Simulation summary

We ran GGA-PBEsol on rock-salt titanium carbide and found that its mass per unit volume is 5.023 g/cm^3, its mean distance to the closest neighbouring atom is 2.147 angstrom, its unit-cell parameter a is 4.294 angstrom and its average of the 6 shortest interatomic distances from the Ti site is 2.147 angstrom. When TiC (Fm-3m) is measured, the density is 4.93 g/cm³ (cubic, 293 K) and a = 4.3 Å (rock-salt). When monoclinic TaVS5 (space group Pm) is calculated with GGA-PBEsol, the mass per unit volume is 4.652 g/cm^3, the mean distance to the closest neighbouring atom is 2.282 angstrom, the unit-cell parameter a is 4.591 angstrom, the lattice parameter b is 4.154 angstrom, the c-axis length is 7.343 angstrom and the lattice angle β of the conventional cell is 91.52 deg. When orthorhombic W3SeO12 (space group Pmm2) is calculated with GGA-PBE, the mass per unit volume is 6.141 g/cm^3, the mean distance to the closest neighbouring atom is 1.790 angstrom, the unit-cell parameter a is 5.252 angstrom, the lattice parameter b is 10.51 angstrom, the c-axis length is 4.029 angstrom and the average of the 5 shortest interatomic distances from the Se site is 1.759 angstrom. When rhombohedral Rb2MgC2O6 (space group R-3m) is calculated with GGA-PBEsol, the mass per unit volume is 3.652 g/cm^3, the mean distance to the closest neighbouring atom is 1.647 angstrom, the unit-cell parameter a is 5.224 angstrom, the c-axis length is 18.20 angstrom and the average of the 6 shortest interatomic distances from the Rb site is 2.814 angstrom. We ran GGA-PBEsol on orthorhombic BaMgHfZrO6 (space group Pmmm) and found that its mass per unit volume is 6.289 g/cm^3, its mean distance to the closest neighbouring atom is 2.219 angstrom, its unit-cell parameter a is 4.108 angstrom, its lattice parameter b is 5.820 angstrom, its c-axis length is 5.824 angstrom and its average of the 12 shortest interatomic distances from the Mg site is 2.890 angstrom. When trigonal SnGe6C (space group P3m1) is calculated with r²SCAN, the mass per unit volume is 5.569 g/cm^3, the mean distance to the closest neighbouring atom is 2.301 angstrom, the unit-cell parameter a is 3.896 angstrom, the c-axis length is 12.85 angstrom and the average of the 4 shortest interatomic distances from the C site is 2.259 angstrom. When trigonal BaSr2Hf3O9 (space group P-3m1) is calculated with r²SCAN, the mass per unit volume is 7.822 g/cm^3, the mean distance to the closest neighbouring atom is 2.225 angstrom, the unit-cell parameter a is 5.835 angstrom, the c-axis length is 7.143 angstrom and the average of the 6 shortest interatomic distances from the Hf site is 2.063 angstrom. When Cu (space group Fm-3m) is calculated with GGA-PBE, the mass per unit volume is 8.800 g/cm^3, the mean distance to the closest neighbouring atom is 2.569 angstrom, the unit-cell parameter a is 3.633 angstrom and the average of the 12 shortest interatomic distances from the Cu site is 2.569 angstrom. As measured, Cu (Fm-3m) has a density of 8.9 g/cm³ (fcc, 298 K) and a = 3.61 Å (cubic).